Simulation summary

[PBE+D3(BJ)] VPt2Se6 (P-3m1): D(E) averaged from about 0.2 eV below to about 0.2 eV above EF = 0.408 states/eV per atom, spin polarization P close to the Fermi level = 66.34 %, largest single-site spin moment (m_max) = 1.496 μB
[DFT (r2SCAN)] Ru5Ir (R32): D(E) averaged from about 0.2 eV below to about 0.2 eV above EF = 0.815 states/eV per atom
[r²SCAN+D3(BJ)] Si4C3Ge (Amm2), +2% uniaxial deformation along [001], cell otherwise fixed: D(E) averaged from about 0.2 eV below to about 0.2 eV above EF = 0.096 states/eV per atom
[PBE+D3(BJ)] Sn3S5Se (P3m1), uniaxial strain ε = -1.5% along [0001]: orientationally averaged effective hole mass (harmonic average) = 0.644 m0, strain energy per atom = 0.681 meV per atom, uniaxial tensile stress (negative in compression) = -0.459 GPa